Simulation summary

SrPb₃Ge₂Se₈ (space group C2, no. 5) was studied in HSE06 (remark: doubtful: it includes the strain energy of another functional's geometry), where its enthalpy of mixing ΔH_mix from the Ama2 end members Sr₂GeSe₄ and Pb₂GeSe₄ equals -7.081 meV atom⁻¹.